Calculated properties

Crystal; System; Functional; Remark; Hf 4f7/2 core-level shift with respect to the substrate line [eV]
aminated monoclinic HfO2(001), with 3.8 bridging NH2 and 3.8 bridging OH per nm²; "surface Hf atom (bonded to 6 O; 1.7 Å below the adsorbate-free surface's top heavy atom) beside reacted Sn(NMe2)4 (turned into C8H25N4Sn (with H from the slab, on Hf and N)), coverage 0.95 per nm²"; HSE06 ΔSCF on r²SCAN+rVV10 geometries; "its lab check passed, but had no case like this; the surface is metastable, as it has a lower form; other products may be lower; less sure for a transition metal in a compound"; -0.42